{"formula": "Mg2TaN3", "sg": "C2/c", "case": "point defect Si_N (next to 3 Mg and 2 Ta), sublattice concentration 1/24", "xc": "r²SCAN+D3(BJ)", "total magnetization of the cell [μB]": 1, "largest single-site spin moment (m_max) [μB]": 0.104}
{"formula": "FrLuS2", "sg": "R-3m", "case": "(11-20) slab, 9.9 Å slab", "xc": "r2SCAN", "electron affinity (EA) [eV]": 1.68}
{"formula": "CaCu4Al7Pb", "sg": "C2", "case": "close pair", "xc": "r2SCAN", "lattice parameter along the a axis [Å]": 10.52, "lattice constant b [Å]": 8.826, "unit-cell parameter c [Å]": 10.53, "closest separation of the Pb atom pair [Å]": 2.897}
{"formula": "K2NiCl5", "sg": "I4mm", "xc": "LDA", "enthalpy of formation [eV per atom]": -1.44}
{"formula": "discandium carbide (Sc2C)", "sg": "P-3m1", "case": "point defect Ag_Sc, x_Ag = 12.5%", "xc": "BEEF-vdW", "electronic density of states near the Fermi level (within about 0.4 eV) [states/eV per atom]": 0.558}
{"formula": "YPtP", "sg": "P-6m2", "case": "(11-20) surface, 8.2 Å film", "xc": "v2-sregTM", "electron work function [eV]": 3.96}
{"formula": "Mg4La2PtCu", "sg": "Amm2", "case": "(010) slab, 4.3 Å slab", "xc": "PBEsol", "surface energy [J m⁻²]": 0.97}
{"formula": "Mg2PdBi", "sg": "P4/mmm", "case": "point defect Pd_Mg (q = 0), 32-atom host supercell", "xc": "HSE06", "electronic density of states near the Fermi level (within about 0.4 eV) [states/eV per atom]": 0.287}
{"formula": "Sc3Rh2Al", "sg": "P4/mmm", "case": "(110) slab, 4.6 Å slab", "xc": "PBEsol+DMFT", "maximum dynamically screened moment of a d shell in the paramagnetic state [μB]": 0.000, "largest instantaneous d-electron local moment [μB]": 1.188, "quasiparticle mass enhancement 1/Z": 1.018}
{"formula": "Ba3Hf2VO9", "sg": "P-3m1", "xc": "SOGGA", "degree of spin polarisation around E_F [%]": 95.27, "largest single-site spin moment (m_max) [μB]": 0.916}
{"formula": "AgCuZnGeTe4", "sg": "I-4", "case": "point defect Pb_Ag, sublattice concentration 1/4", "xc": "r²SCAN+SOC", "electronic density of states near the Fermi level (within about 0.4 eV) [states/eV per atom]": 0.253}
{"formula": "cadmium metastannate (CdSnO3)", "sg": "Pnma", "case": "(100) slab, 5.6 Å slab", "xc": "HSE06", "electron affinity (EA) [eV]": 4.55}
{"formula": "Ba2Sc2Sb2P", "sg": "I4/mmm", "case": "(100) slab, 9.8 Å slab", "xc": "HSE06", "remark": "doubtful: it includes the strain energy of another functional's geometry", "surface energy [J m⁻²]": 0.61}
{"formula": "Y8ZnAs3Te4", "sg": "R-3m", "xc": "r2SCAN", "electronic density of states near the Fermi level (within about 0.4 eV) [states/eV per atom]": 0.386}
{"formula": "Ca2ScCu9", "sg": "C2/m", "xc": "MACE-MPA-0 (machine-learned potential)", "V/N [Å^3/atom]": 15.9}
{"formula": "cesium tellurite (Cs2TeO3)", "sg": "P3", "case": "point defect Ga_Te, sublattice concentration 1/6", "xc": "mTASK", "total magnetization of the cell [μB]": 1, "largest single-site spin moment (m_max) [μB]": 0.320}
{"formula": "L12 Pt3In", "case": "point defect Rh_In, sublattice concentration 1/8", "xc": "r2SCAN", "lattice parameter along the a axis [Å]": 4.007, "average bond length at the dopant site (12 nearest neighbors) [Å]": 2.789, "relative change in volume per atom [%]": -0.908}
{"formula": "Ru3CuAl6", "sg": "Amm2", "case": "(010) surface, 4.3 Å film", "xc": "r2SCAN", "electron work function [eV]": 4.66}
{"formula": "Mg2LaAu4Zn", "sg": "R-3m", "case": "(10-10) surface, 6.5 Å film", "xc": "MS-PBEl", "remark": "doubtful: it includes the strain energy of another functional's geometry", "surface energy [J m⁻²]": 0.98}
{"formula": "LaNi2Si2", "sg": "P4/nmm", "case": "(100) slab, 4.0 Å slab", "xc": "r2SCAN", "nearest-neighbor distance averaged over all atoms [Å]": 2.367, "vertical distance between the film's topmost and bottommost nuclei [Å]": 2.051, "closest atom–atom distance [Å]": 2.260}
{"formula": "Li2TeS3", "sg": "P21/c", "case": "(001) surface, 7.7 Å film", "xc": "r2SCAN", "electron affinity (EA) [eV]": 4.34}
{"formula": "Hf3Zr3Ti2N8", "sg": "Cm", "case": "neutral Zr-on-Ti antisite (site 2 of 2), 48-atom cell, from the pure elements", "xc": "PBEsol", "E_form [eV]": -0.18}
{"formula": "Cu5Sn", "sg": "Cmmm", "case": "(100) slab, 5.7 Å slab", "xc": "HSE03", "electron work function [eV]": 4.54}
{"formula": "CaIrO3-type magnesium metagermanate", "case": "point defect Ru_Ge, sublattice concentration 1/6", "xc": "HSE06", "remark": "doubtful: differences from other cells or methods may come from unequal k-meshes, smearings or other settings", "largest single-site spin moment (m_max) [μB]": 1.303}